Simulation summary

A15 V3Ge, uniaxial strain ε = -0.5% along [001] by HSE12s -> computed band gap 0.00 eV; vs experiment: unstrained V3Ge (A15, Pm-3n): band gap 0 eV (a metal, no gap)
FeN4 (iron tetranitride) in P-1, biaxially strained by -1% in the (001) plane by r2SCAN meta-GGA -> lattice parameter along the a axis 2.930 Å, lattice parameter b 3.709 Å, c-axis length 3.781 Å, D_calc 5.064 g/cm³, average nearest-neighbor distance ⟨d_NN⟩ 1.442 Å, minimum first-shell distance around N 1.313 Å